Calculations on ordered Ba0.5Ca0.5SO4 (space group P-3m1, trigonal) with r2SCAN + SOC yield a valence-band spin-splitting energy of 0.00 meV, a spin-splitting parameter α of the valence band of 0.00 eV Å, a conduction-band spin splitting of 0.00 meV and a k-linear conduction-band spin-splitting coefficient of 0.00 eV Å.
Calculations on Hg(BF4)Cl (space group C2/m, monoclinic) with r2SCAN + SOC yield a valence-band spin-splitting energy of 0.00 meV, a spin-splitting parameter α of the valence band of 0.00 eV Å, a conduction-band spin splitting of 0.00 meV and a k-linear conduction-band spin-splitting coefficient of 0.00 eV Å.
Calculations on Cs4RbCuSb2 (space group R-3m, rhombohedral) with r2SCAN + SOC yield a valence-band spin-splitting energy of 0.00 meV, a spin-splitting parameter α of the valence band of 0.00 eV Å, a conduction-band spin splitting of 0.00 meV and a k-linear conduction-band spin-splitting coefficient of 0.00 eV Å.
Calculations on RbHgBrF2 (space group P21/m, monoclinic) with r2SCAN + SOC yield a valence-band spin-splitting energy of 0.00 meV, a spin-splitting parameter α of the valence band of 0.00 eV Å, a conduction-band spin splitting of 0.00 meV and a k-linear conduction-band spin-splitting coefficient of 0.00 eV Å.